{"compound": "2×1-reconstructed Si(100) slab with both atoms of every dimer singly H-terminated", "system": "N atom (in C8H18N2Ni; bonded to 2 C and Ni; one of 2 alike) of the adsorbed product of the step Si-H* + Ni(iPr-amd)2 → Si-Ni(iPr-amd)* + HiPr-amd (iPr-amd = N,N'-diisopropylacetamidinato), coverage 0.85 per nm²", "method": "r2SCAN on r2SCAN+rVV10 geometries", "remark": "the product may have lower forms", "Q_Bader of N (ground state) [e]": -1.26, "QTAIM charge of N in the presence of the core hole, including the hole's charge [e]": -1.21, "increase in the adsorbate's Bader electron population with the core hole (an overestimate of the charge transfer)": 0.42, "range of initial-state N 1s core-level shifts among like atoms (max − min) [eV]": 0.23}
{"compound": "hydroxylated monoclinic ZrO2(-111), with 4.5 bridging OH per nm²", "system": "surface Zr atom (bonded to H and 6 O; 1.3 Å below the adsorbate-free surface's top heavy atom) beside the adsorbed product of the step O-Zr(C5H5)(NMe2)2* → O-ZrH(C5H5)(NMe2)* + MeN=CH2 (earlier: ZrCp(NMe2)3 binds at O-H and loses NMe2 as HNMe2), coverage 0.75 per nm²", "method": "PBEsol ΔSCF on r2SCAN+rVV10 geometries", "remark": "its lab check passed, but had no case like this; its calibration, in a metal, may not carry over; the product may have lower forms; less sure for a transition metal in a compound", "Zr 3d5/2 core ionization energy (relative to the vacuum level of the surface with no adsorbate, calibrated using one experimental peak) [eV]": 185.80}
{"compound": "amorphous In2O3", "system": "In atom (bonded to 5 O; 2.33 Å from the defect) at an O vacancy with one H 3.3 Å away (charge -1; as H on metal; the missing O was bonded to 3 In; the metals nearest to the vacant site are In at 1.4 Å, In at 1.9 Å, In at 2.3 Å, In at 3.1 Å and In at 3.8 Å)", "method": "LAK on r2SCAN geometries", "remark": "such values missed their lab check, which had only other elements; a learned potential made the glass; metals trap two of the electrons, and in HSE06 such forms are almost never as stable as charge +1", "¹¹⁵In quadrupolar coupling constant C_Q [MHz]": -227}
{"compound": "cubic boron arsenide", "system": "I_As center", "method": "DD-RSH-CAM", "closest iodine–boron distance, charge state +1 [angstrom]": 2.28, "distance of the I atom from the lattice site, charge +1 [angstrom]": 0.06}